Simulation summary

## RhPt4 [R-3m], (10-11) surface, 4.8 Å film
r2SCAN+rVV10+SOC results
remark: doubtful: it includes the strain energy of another functional's geometry
surface energy: 2.39 J/m^2

## PdAuAgIn [I-4m2, tetragonal], Ni at the Pd position (Ni<sub>Pd</sub>), 1 in 8
DFT (PBEsol) results
substitution energy E<sub>sub</sub>: 0.94 eV

## Co<sub>3</sub>Cu<sub>4</sub> [R-3m, rhombohedral]
DFT (PBEsol) results
elastic stiffness constant C<sub>13</sub>: 104.5 GPa
elastic stiffness constant C<sub>33</sub>: 334.3 GPa
elastic stiffness constant C<sub>44</sub>: 66.81 GPa
maximum local spin moment: 1.582 μB
Voigt-Reuss-Hill Poisson ratio ν<sub>VRH</sub>: 0.319

## (110)-oriented TiVC surface [I-42d, tetragonal], 9.7 Å film
DFT (PBEsol) results
electron work function: 3.16 eV

## Mg2AuSn [P4/mmm], (110) surface, 13.8 Å film
HSE03+SOC results
electron work function: 3.92 eV

## (001)-oriented Tl<sub>2</sub>CO<sub>3</sub> surface [C2/m, monoclinic], 19.2 Å film
r2SCAN+rVV10 results
ionization potential (IP): 5.79 eV

## Ni2CuSb, (110) film, about 10 Å thick, with Au for the outermost Cu
DFT (LDA) results
electron work function: 4.88 eV

## YCu<sub>2</sub>O<sub>4</sub> [C2/c, monoclinic]
PBEsol+DMFT results
largest paramagnetic-state d-shell local moment at long times: 0.326 μB
largest unscreened (instantaneous) d-shell local moment: 0.864 μB

## Hf<sub>2</sub>S<sub>2</sub>SeTe [P1, triclinic], N at the S position (N<sub>S</sub>) (site 2 of 4), 1 in 8
PET-OMat-S (machine-learned potential) results
remark: doubtful: it includes the strain energy of another functional's geometry
substitution energy E<sub>sub</sub>: 1.01 eV

## (11-20)-oriented BaMnWO<sub>6</sub> surface [P312, trigonal], 7.6 Å film
SevenNet-l3i5 (machine-learned potential) results
surface energy: 0.84 J/m^2

## Si<sub>7</sub>C<sub>5</sub>Ge<sub>2</sub> [Imm2, orthorhombic], neutral missing Si atom (V<sub>Si</sub>) (site 3 of 4), 28-atom cell
DFT (LDA) results
electronic density of states near the Fermi level (within about 0.4 eV): 0.147 states/eV per atom

## TiGeO<sub>4</sub> [P2<sub>1</sub>2<sub>1</sub>2, orthorhombic], neutral Ti antisite on the Ge site (Ti<sub>Ge</sub>), 24-atom cell, from the pure elements
DFT (PBEsol) results
energy of formation: -4.33 eV